Computed values

| crystal | system | method | remark | estimated outward kinetic energy of the ejected AlH4 after a recoil of 3.967 eV [eV] |
|---|---|---|---|---|
| initially bare Al(111), then modified (added H: 7.3 per nm²) | recoil ejection of AlH from the surface, kick along the outward normal to the group AlH as a whole, which has 2 Al-Al and 3 Al-H bonds to the surface and whose Al lies 1.58 Å below the highest atom, 0.83 nm² cell at 0 K | r2SCAN molecular dynamics | not checked against measurements; the fragment may still share charge with the slab where its flight was stopped | 0.01 |